According to B3LYP-D4/C-PCM with no outer waters, TiO(C₂H₃O₂)(OH)₃(H₂O)²⁻ (aq) (distorted octahedral, singlet, ligand bound by 1 carboxyl O; ligand, in any protonation state: acetate) has a highest harmonic wavenumber of 3818 cm-1.
According to PBEsol, zirconium-doped Pca2_1 HfO₂ (50% of cation sites) with the dopants filling neighbouring cation planes perpendicular to the polar c axis successively (stress-free, Hf16Zr16O64 cell, uniform polarization reversal with the polar and spacer layers swapping roles) (remark: the same calculation in r2SCAN+rVV10 missed its lab check; another path to the same state is lower; real films switch at far lower fields) has an intrinsic coercive field from the path's steepest slope (forward) of 16.7 MV/cm and an intrinsic coercive field from the path's steepest slope (backward) of 16.6 MV/cm.
According to B2GP-PLYP-D3(BJ)//ωB97X-D3(BJ), gaseous NH (name: imidogen) (remark: not checked against measurements) has a vertical ionization energy of 13.55 eV, a vertical electron affinity of 0.24 eV, an adiabatic electron affinity of 0.24 eV and an anion vertical detachment energy of 0.24 eV.
At the r2SCAN level, a Zn atom (bonded to 4 O at 1.94 to 2.02 Å) in amorphous InZnO_x (In/Zn = 1/5) (defect-free, quenched sample 2) (remark: such values missed their lab check; a learned potential made the glass) shows a quadrupole coupling C_Q of ⁶⁷Zn of 15.1 MHz and a field-gradient asymmetry η of 0.52.
According to rev-vdW-DF2 on r²SCAN+rVV10 geometries, one Xe atom in densified amorphous SiO2 (at one cell's bottleneck, in a ring of 7 Si and 7 O atoms, centred 1.89 Å from the nearest atom of the undisturbed glass, closest contact Xe to O 2.73 Å) (remark: not checked against measurements; the glass is a bond-switching model) has a barrier to permeation (highest point of the easiest path through the glass, relative to the free gas) of 4.39 eV and a barrier to diffusion (highest point of the easiest path through the glass, relative to the lowest site) of 3.51 eV.
At the HSE06 (relaxed in HSE06) level, hydrogen interstitial (H_i) in a-In-Ga-Zn-O with In:Ga:Zn = 1:1:2 (162-atom sample no. 1) (remark: a learned potential made the glass; the activation energy is too high, to judge by measurements) shows a long-range migration barrier from the deepest site (charge +1) of 1.35 eV.
At the r²SCAN+rVV10 level, the removal of one surface atom as ZnF2(g) on HF-treated ZnO(101̄0) (wurtzite, bare before treatment, 4.5 molecules adsorbed per nm²) (1.34 nm² cell) (remark: not checked against measurements; a rebuilt layer, which a real surface needn't reach; an upper bound) shows a removal energy (at the easiest site found, with any ligands taken from the surface) of 4.76 eV.
At the r²SCAN-D4//ωB97X-D3(BJ) level, the gas-phase dissociative electron attachment e⁻ + InMe(OiPr) → InMe + OiPr⁻ (remark: not checked against measurements) shows a thermochemical threshold energy at 0 K of 0.33 eV.
According to BEEF-vdW + harmonic transition-state theory on rescaled rev-vdW-DF2 geometries and vibrations, inward diffusion of C at the Ru(10-10) surface (1.4 C atoms/nm², from its most stable site up to 2.15 Å deep to that 2.15 to 4.3 Å deep) has a log10 of the rate constant in s⁻¹ (200 °C) of -9.1, a log10 of the rate constant in s⁻¹ (300 °C) of -5.2 and a log10 of the rate constant in s⁻¹ (400 °C) of -2.6.
At the r2SCAN level, interstitial Co in amorphous SiO₂ (Fermi level at mid-gap) (remark: not checked against measurements; a learned potential made the glass) shows a most stable charge state of 1 e.
According to r²SCAN+rVV10//rev-vdW-DF2, HBr(ads) + O(ads) → OH(ads) + Br(ads) on Si-terminated tetragonal MoSi₂(112) (remark: not checked against measurements) has a reaction energy (each species adsorbed separately) of -1.93 eV.
According to ωB97M-V//ωB97X-D3(BJ), the dissociation of gaseous YOCl⁺ into YO and Cl⁺ (remark: not checked against measurements) has a dissociation energy at 0 K of 8.98 eV.
At the rev-vdW-DF2 level, CH₂CO* → CHCO* + H* on W(110) (remark: this method missed its lab check) shows an activation barrier from the adsorbed reactant of 0.51 eV and an energy of the transition state relative to the gas-phase reactant of -2.48 eV.
According to optB88-vdW//rev-vdW-DF2, the elementary step CHCHCHC* → CCHCHC* + H* on the Al-terminated (110) surface of γ-TiAl (remark: not checked against measurements) has a reaction energy (each species adsorbed separately) of -0.35 eV.
According to scalar-relativistic MP2, a two-atom system of uncharged Cs and Pt in free space (lowest electronic state found, relative to the separate atoms) (remark: not checked against measurements; lacks spin-orbit coupling, which matters here) has an interaction energy (1.2 Å apart) of 138.2 eV, an interaction energy (1.3 Å apart) of 87.25 eV, an interaction energy (1.4 Å apart) of 54.77 eV, an interaction energy (1.5 Å apart) of 33.82 eV, an interaction energy (1.6 Å apart) of 20.19 eV and an interaction energy (1.8 Å apart) of 5.617 eV.
According to scalar-relativistic ωB97M-V, a two-atom system of uncharged Si and Hg in free space (lowest electronic state found, relative to the separate atoms) (remark: not checked against measurements) has an interaction energy (2 Å apart) of 0.943 eV, an interaction energy (2.2 Å apart) of -0.119 eV and an interaction energy (2.4 Å apart) of -0.473 eV.
At the r²SCAN + Boltzmann transport with a constant mean free path level, ZrLa₃Sb₅ [P6₃/mcm] (r2SCAN structure) (remark: this method missed its lab check; without dispersion, so weakly bound layers or chains may lie too far apart; may not be converged; the bands' parts of the mean Hall coefficient nearly cancel, so unequal scattering could change even its sign; so anisotropic that a polycrystal's value can lie far from the mean) shows an ordinary weak-field Hall coefficient at 295 K (negative if electron-like) (field along a) of 7.82 ×10⁻¹⁰ m³/C, an ordinary weak-field Hall coefficient at 295 K (negative if electron-like) (field along c) of -15.4 ×10⁻¹⁰ m³/C and an ordinary weak-field Hall coefficient at 295 K (negative if electron-like) (averaged over directions) of 0.090 ×10⁻¹⁰ m³/C.
At the rev-vdW-DF2 level, Al₃Zr₅ [I4/mcm] shows a harmonic enthalpy of formation at 298 K of -0.374 eV/atom.
According to LAK + Boltzmann transport with a constant mean free path, CuZr₂Ge₄ [Cmcm] (r2SCAN structure, axes c < a < b) (remark: not checked against measurements) has a transverse orbital magnetoresistance Δρ/ρ (averaged over three axes, with field times mean free path at 100 T nm) of 3.4 %, a transverse orbital magnetoresistance Δρ/ρ (averaged over three axes, with field times mean free path at 1000 T nm) of 76 %, a longitudinal orbital magnetoresistance Δρ/ρ (averaged over three axes, with field times mean free path at 100 T nm) of 1.7 % and a longitudinal orbital magnetoresistance Δρ/ρ (averaged over three axes, with field times mean free path at 1000 T nm) of 20 %.
According to rev-vdW-DF2, the reaction Mo(CH2CHCH2)Cp(CO)2* → Mo(cyclo[CCHCHCHCH])(CH2CHCH2)(CO)2* + H* on Mo(110) precovered with 1.1 (Cp) per nm² (1.75 nm² cell) (remark: this method missed its lab check on clean surfaces' barriers; it may split as it lands) has an activation barrier from the adsorbed reactant of 0.83 eV.
At the r²SCAN+rVV10 level, anatase TiO2 with 1 Be for Ti and 1 O vacancy in 12 formula units (lowest arrangement found, stress-free) (remark: this method missed its lab check; these methods wrongly put other TiO2 phases below rutile) shows an energy relative to the rutile phase of -10.3 meV per formula unit.
At the PBEsol ΔSCF on r²SCAN+rVV10 geometries level, a C atom (in C2H6N; bonded to 3 H and N; one of 2 alike) of reacted Sn(NMe2)4 (split into C6H18N3Sn (on Si) and C2H6N (on Si)) on Si(100)-(2×1), with one H on each dimer atom (coverage 0.85 per nm²) (remark: its lab check passed, but had no case like this; other products may be lower) shows a core-level C 1s binding energy (from the vacuum level of the adsorbate-free surface, calibrated to one measured line) of 289.71 eV.
At the r²SCAN+rVV10//rev-vdW-DF2 level, the reaction CH3CH* → CH3C* + H* on Si-terminated NbSi2(10-12) (remark: not checked against measurements) shows a reaction energy (each species adsorbed separately) of -0.22 eV.
At the HSE06 level, a Ni_{Si} center in 3C-SiC (net spin 1 μB at charge +1 and 2 μB at charge 0) (remark: such values missed their lab check) shows an emission width at 0 K (electron capture at charge +1) of 0.34 eV.